Calculated properties

PtSrAs (P-6m2) by MACE-MPA-0 (machine-learned potential) → volume 24 Å³/atom
PdRhLa4 (P4/mcc) by SevenNet-l3i5 (machine-learned potential) → volume 29 Å³/atom